{"compound": "wurtzite ZnO with Mg on 16.7% of the cation sites", "system": "stress-free, one quasi-random Zn40Mg8O48 cell, lowest unconstrained path found for polarization reversal in 48 formula units", "method": "r2SCAN", "remark": "not checked against measurements", "switching barrier [meV per formula unit]": 57.7}
{"compound": "BF* + H* → HF* + B* on Rh(211)", "method": "RPBE//rev-vdW-DF2", "activation barrier from the separately adsorbed reactants [eV]": 1.89}
{"compound": "single W adatom on Si(111), with one CH3 on each top Si atom", "system": "adsorption only, no surface reaction", "method": "PBEsol", "remark": "the same calculation in r2SCAN+rVV10 missed its lab check; rests on an intact structure that is metastable against reacting with the surface", "binding energy against the free atom (positive if bound) [eV]": 0.21}
{"compound": "gas-phase reaction SiH3(NSi2H6) + H2O → SiH2(NSi2H6)(OH) + H2", "system": "NSi2H6: disilylamido", "method": "PBE0-D3(BJ)", "reaction enthalpy at 298 K [kJ/mol]": -87.4, "reaction entropy at 298 K and 1 bar [J/(mol K)]": -22}
{"compound": "α-cristobalite SiO2(101) surface with 4.9 single silanol groups per nm²", "system": "C atom (in C10H24N3W; bonded to 3 H and C; one of 6 alike) of the adsorbed product of the step O-H* + W(NtBu)2(NMe2)2 → O-W(NtBu)2(NMe2)* + HNMe2, at a coverage of 0.61/nm²", "method": "PBEsol ΔSCF on r2SCAN+rVV10 geometries", "remark": "its lab check passed, but had no case like this; the product may have lower forms", "core-level C 1s binding energy (from the vacuum level of the adsorbate-free surface, calibrated to one measured line) [eV]": 289.85}
{"compound": "amorphous In-Ga oxide (In:Ga = 3:1)", "system": "In atom (bonded to 6 O; 3.86 Å from the defect) at interstitial H (charge +1; as a hydroxyl; nearest metals In at 2.5 Å, In at 2.7 Å, In at 2.7 Å, In at 2.9 Å and In at 3.0 Å)", "method": "r2SCAN", "remark": "not checked against measurements; a learned potential made the glass; includes a lasting rearrangement of the glass; without the cell's charged background, about 0.2 eV higher per unit of positive charge; with the core hole its sign may differ", "initial-state In 1s binding-energy shift (relative to its element's mean in the defect-free film) [eV]": 0.17, "initial-state In 1s binding-energy shift (relative to the same atom without the defect) [eV]": -0.01}
{"compound": "the reaction Rh(CH2CHCH)* → Rh* + CH2CHCH* on Al/Rh-terminated RhAl(110)", "method": "harmonic transition-state theory on r2SCAN+rVV10//rev-vdW-DF2", "remark": "the same calculation in rev-vdW-DF2 missed its lab check on barriers", "log10 of the forward rate constant in s⁻¹ (200 °C)": 3.3, "log10 of the forward rate constant in s⁻¹ (300 °C)": 5.1, "log10 of the forward rate constant in s⁻¹ (400 °C)": 6.3, "log10 of the backward rate constant in s⁻¹ (300 °C, per site at unit coverages)": 10.6}
{"compound": "monoclinic hafnium(IV) oxide", "system": "complex formed by substitutional N on the O site and substitutional Si on the Hf site, most favourable atomic arrangement for each defect charge", "method": "HSE06", "remark": "not checked against measurements", "transition level above valence band (+3/+2) [eV]": 2.16, "pressure coefficient of the transition level's height above the valence band (+3/+2) [meV/GPa]": 26, "pressure coefficient of the transition level's depth below the conduction band (+3/+2) [meV/GPa]": -26}
{"compound": "amorphous 5:1:3 indium-gallium-zinc oxide", "system": "O atom (neighbours Zn at 1.98 Å (which has 4 O), In at 2.08 Å (5 O), In at 2.12 Å (5 O)), quenched structure 4, no defects, broadening of 1 eV, energy axis shifted so the ZnO peak matches experiment", "method": "r2SCAN with a full core hole", "remark": "such values missed their lab check; a learned potential made the glass", "onset of the O K-edge absorption (where the cross-section reaches 0.25 Mb) [eV]": 530.94, "centroid of the O K-edge absorption (over 528 to 548 eV) [eV]": 538.12, "peak energy of the O K-edge absorption (1st of 4 peaks) [eV]": 532.9, "peak energy of the O K-edge absorption (2nd of 4 peaks) [eV]": 534.6, "peak energy of the O K-edge absorption (3rd of 4 peaks) [eV]": 538.6, "peak energy of the O K-edge absorption (4th of 4 peaks) [eV]": 544.4}
{"compound": "reaction Ir(acac)* → Ir* + acac* on Si-terminated IrSi(011) (axes b < a < c)", "system": "acac: acetylacetonate", "method": "harmonic transition-state theory on RPBE//rev-vdW-DF2", "remark": "the barrier may be too low, as DFT didn't follow the whole path", "log10 of the forward rate constant in s⁻¹ (200 °C)": 4.5, "log10 of the forward rate constant in s⁻¹ (300 °C)": 6.0, "log10 of the forward rate constant in s⁻¹ (400 °C)": 7.0, "log10 of the backward rate constant in s⁻¹ (300 °C, per site at unit coverages)": 12.2}
{"compound": "interstitial F in amorphous In-Zn oxide (In:Zn = 1:5)", "system": "at a site where it rests at charge -1 as a fluoride ion, with F bonded to Zn at 2.07 Å, Zn at 2.10 Å, Zn at 2.31 Å, Fermi level at the conduction band minimum, against ½F2", "method": "HISS", "remark": "a learned potential made the glass; not checked against measurements; one site in one model", "formation energy (charge -1) [eV]": -3.12}
{"compound": "amorphous 4:2:3 indium-gallium-zinc oxide", "system": "Zn atom (neighbours O at 1.95, 1.95, 1.98 and 1.99 Å; nearest metal Zn at 2.75 Å; 3.22 Å from the defect) at an O vacancy (charge +2; the missing O was bonded to 1 In, 2 Ga and 1 Zn; nearest metals In at 2.2 Å, Ga at 2.2 Å, Ga at 2.4 Å, Zn at 3.1 Å and Ga at 3.2 Å)", "method": "HSE06 on r2SCAN geometries", "remark": "such values missed their lab check; a learned potential made the glass; the structure isn't a minimum in HSE06", "quadrupole coupling C_Q of ⁶⁷Zn [MHz]": 19.6, "field-gradient asymmetry η": 0.71}
{"compound": "an O vacancy in amorphous In-Ga-Zn oxide (In:Ga:Zn = 5:1:6)", "system": "162-atom sample no. 6, Fermi level at the conduction band minimum, against ½O2", "method": "HISS", "remark": "a learned potential made the glass; not checked against measurements", "lowest formation energy plus long-range migration barrier (charge +2) [eV]": 4.05}
{"compound": "free-standing (100) slab of polar orthorhombic (Pca21) Hf0.5Zr0.5O2 with 6 cation layers", "system": "polar c axis, alternating Hf and Zr planes, under +3% biaxial strain, clean surfaces", "method": "r2SCAN+rVV10", "remark": "not checked against measurements; it may have no barrier to the lower form; only metastable", "mean bond length in cation layer 1 (counted from the polarization's positive face) [Å]": 2.064, "mean bond length in cation layer 2 (counted from the polarization's positive face) [Å]": 2.159, "mean bond length in cation layer 3 (counted from the polarization's positive face) [Å]": 2.164, "mean bond length in cation layer 4 (counted from the polarization's positive face) [Å]": 2.157, "mean bond length in cation layer 5 (counted from the polarization's positive face) [Å]": 2.116, "mean bond length in cation layer 6 (counted from the polarization's positive face) [Å]": 2.049}
{"compound": "gas-phase dissociative ionization e⁻ + WCpH2 → WH2⁺ (rearranged) + Cp + 2 e⁻", "method": "B2GP-PLYP-D3(BJ)//ωB97X-D3(BJ)", "remark": "not checked against measurements; a ground state's spin is unsure", "thermochemical threshold energy at 0 K [eV]": 12.74}
{"compound": "gas-phase reaction SeMe(iPr) → SeMe + iPr", "method": "a collision-limit estimate on CCSD(T)//PBE0-D3(BJ)", "remark": "not checked against measurements", "log10 of an upper bound on the high-pressure rate constant in s⁻¹ (200 °C)": -9.2, "log10 of an upper bound on the high-pressure rate constant in s⁻¹ (300 °C)": -4.3, "log10 of an upper bound on the high-pressure rate constant in s⁻¹ (400 °C)": -0.8}
{"compound": "wurtzite AlN", "space_group": "P63mc", "system": "interstitial Al, charge +1", "method": "r2SCAN", "remark": "such values missed their lab check, which had only other elements", "initial-state Al 2p binding-energy shift from the perfect crystal (mean over 2 atoms 3.9 Å from the defect's centre) [eV]": 0.78}
{"compound": "dissociative electron attachment to gas-phase Ti(O)H2 yielding O⁻ and TiH2", "method": "B2GP-PLYP-D3(BJ)//ωB97X-D3(BJ)", "remark": "not checked against measurements", "thermochemical threshold energy at 0 K [eV]": 5.84}
{"compound": "the third transition state in the aqueous oxidation of the Si-H bond of Si(OH)F2-H by peracetic acid", "system": "3 further explicit waters, etchant at 1 mol/L, multistep oxidation; at this point: Si-O forms", "method": "ωB97M-V/SMD//B3LYP-D4", "Si-H Wiberg bond order (bond to the leaving group)": 0.83, "intrinsic atomic orbital charge on the central Si [e]": 1.69, "intrinsic atomic orbital charge on the leaving H [e]": -0.23, "Si-O Wiberg bond order (forming bond)": 0.10}
{"compound": "amorphous In-Zn oxide (In:Zn = 1:3)", "system": "O atom (bonded to 1 In and 3 Zn at 1.93 to 2.15 Å), defect-free, quenched sample 1", "method": "LAK on r2SCAN geometries", "remark": "such values missed their lab check; a learned potential made the glass", "quadrupole coupling C_Q of ¹⁷O [MHz]": 1.66}
{"compound": "A-type lanthanum sesquioxide", "system": "substitutional C on the La site, charge +3, spin 1, about C1 symmetry, nucleus: O with 4 La at 2.34 to 2.43 Å, 6.4 Å from the atom with the most spin", "method": "r2SCAN on HSE06 geometries", "remark": "a lower, rearranged state exists; not fully relaxed; in a test radical the isotropic part was over 25% off the all-electron value", "isotropic ¹⁷O hyperfine coupling a [MHz]": -3.68, "axial ¹⁷O hyperfine coupling b (A∥ = a + 2b) [MHz]": -3.88}
{"compound": "wurtzite GaN", "space_group": "P63mc", "system": "Be on Ga's site, net spin 1 μB at charge 0 and 0 μB at charge -1", "method": "r2SCAN", "remark": "one charge would lose its carrier to a band; this level is far from its measurements; such energies were too low in their lab check", "vertical emission energy if radiative (electron capture at charge 0) [eV]": 1.45, "vertical photoionization energy (hole release from charge 0) [eV]": 0.92}
{"compound": "gas-phase reaction TiEt4 + H2O → TiEt3(OH) + C2H6", "method": "r2SCAN-D4//PBE0-D3(BJ)", "remark": "not checked against measurements; the barrier from the reactants' complex may be much higher", "activation enthalpy at 298 K (one step, from separated reactants) [kJ/mol]": -4.4}
{"compound": "amorphous 2:1:1 indium-gallium-zinc oxide", "system": "O atom (bonded to 1 In, 1 Ga and 2 Zn at 1.85 to 2.20 Å), quenched sample no. 3, free of defects", "method": "r2SCAN", "remark": "such values missed their lab check; a learned potential made the glass", "quadrupole coupling C_Q of ¹⁷O [MHz]": 2.90, "field-gradient asymmetry η": 0.85}